First-principles data

Compound & Method & Nearest-neighbour C_ads–Mo_surf distance [angstrom] & Nearest-neighbour O_ads–Mo_surf distance [angstrom] & Maximum C-C bond length within the adsorbate [angstrom] & C–O bond length in the adsorbate [angstrom] \\
\hline
CH$_{3}$CH$_{2}$C(O)CHCHCCH on Mo(110) & rev-vdW-DF2 & 2.12 & 2.15 & 1.53 & 1.43 \\